DFT results

Crystal	Space group	Case	Functional	Remark	Result
β-WP2	-	-	HSE06 hybrid DFT	-	density of states within about 0.2 eV of the Fermi energy 0.139 states/eV per atom
Ti6C5	No. 12	(110) surface plane, t_film = 8.7 Å	DFT-LDA	-	density of states within about 0.2 eV of the Fermi energy 0.429 states/eV per atom
Sr6PtBi2	No. 189	(10-10) surface plane, t_film = 7.6 Å	r2SCAN meta-GGA	-	density of states within about 0.2 eV of the Fermi energy 0.611 states/eV per atom
Sr2Pt2InSn3	No. 8	(010) surface plane, t_film = 8.9 Å	r2SCAN meta-GGA	-	density of states within about 0.2 eV of the Fermi energy 0.410 states/eV per atom
Ni3Cu	C2/m	(010) surface, 7.4 Å film	vdW-DF2	-	density of states within about 0.2 eV of the Fermi energy 1.292 states/eV per atom; spin polarization near E_F -71.07 %; maximum local spin moment 0.635 μB
Sc2SiS	No. 166	(11-20) surface plane, t_film = 5.5 Å	r2SCAN+rVV10	-	density of states within about 0.2 eV of the Fermi energy 0.786 states/eV per atom
Cr5Mn	No. 12	(110) surface plane, t_film = 10.6 Å	DFT-LDA	-	density of states within about 0.2 eV of the Fermi energy 1.092 states/eV per atom
Ta3Ni4	No. 139	(100) surface plane, t_film = 4.7 Å	r2SCAN meta-GGA	-	density of states within about 0.2 eV of the Fermi energy 1.101 states/eV per atom
La6In2Sb	-	(10-10) surface slab, about 8 Å thick, orientation given in the ordered crystal's axes, with zinc in place of the outermost indium	HSE06 hybrid DFT	-	density of states within about 0.2 eV of the Fermi energy 1.131 states/eV per atom
BaGa2Ge2	P-3m1	(10-11) surface, 13.4 Å film	BLYP	-	density of states within about 0.2 eV of the Fermi energy 0.135 states/eV per atom
MoMn2Al	No. 123	(110) surface plane, t_film = 4.2 Å	DFT (PBEsol)	doubtful	density of states within about 0.2 eV of the Fermi energy 0.652 states/eV per atom; spin polarization near E_F -18.25 %; maximum local spin moment 1.874 μB
gamma′-Ni3Al	Pm-3m	(311) surface, 4.2 Å film	DFT (PBEsol)	-	density of states within about 0.2 eV of the Fermi energy 1.171 states/eV per atom; spin polarization near E_F -33.71 %; maximum local spin moment 0.371 μB